Calculated properties

Hf-site Ta next to Hf-site In in m-HfO<sub>2</sub> (charge -1, spin 1/2, about C1 symmetry, nucleus: O with 3 Hf at 2.12 to 2.27 Å and 1 Ta at 2.18 Å, 2.18 Å from the atom with the most spin) was studied in DD-PBE0 on HSE06 geometries, where its isotropic ¹⁷O hyperfine coupling a equals 0.86 MHz, its axial ¹⁷O hyperfine coupling b (A∥ = a + 2b) equals -3.31 MHz, its quadrupole coupling eQVzz/h of ¹⁷O equals 1.16 MHz and its net spin on the atom (in its Voronoi cell) equals 0.035 electrons.